Simulation summary

compound; symmetry; system; method; remark; Voronoi spin population of the atom [electrons]
polar orthorhombic HfO2; #29; V_O–C_O, charge +3, spin 1/2, on the O site with 3 Hf at a mean 2.10 Å and the O site with 4 Hf at a mean 2.18 Å, about C1 symmetry, nucleus: Hf with 7 O at 2.03 to 2.26 Å, 4.72 Å from the atom with the most spin; PBEsol on HSE06 geometries; the electron may be partly the host's own; 0.006
4H-SiC; -; N_C–Mg_Si, 4H polytype, charge 0, spin 1/2, on the hexagonal site of C and the quasi-cubic site of Si, about C1 symmetry, nucleus: Si with 4 C at 1.85 to 1.88 Å, 1.85 Å from the atom with the most spin, mean of 2 alike; PBEsol on HSE06 geometries; -; 0.009